Simulation summary

HSE06 run on AgAl3AsPS2 [Pmc2_1], carriers: holes finished: hole mass m_h along the lowest-mass direction with the HSE06 hybrid functional = 0.20 m_0, HSE06 hole effective mass along the heaviest direction = 13.55 m_0, assured hole density-of-states effective mass (HSE06) = 0.97 m_0, valence band complexity factor N_v*K* from HSE06 = 2.6, assured hole complexity factor calculated with the HSE06 hybrid functional = 2.6, minimum vertical separation between the two highest valence bands near the VBM (HSE06) = 0.25 eV
r2SCAN run on ZnRe3N6 [P6_3/mcm], (11-25) facet finished: E_surf = 1.33 J/m²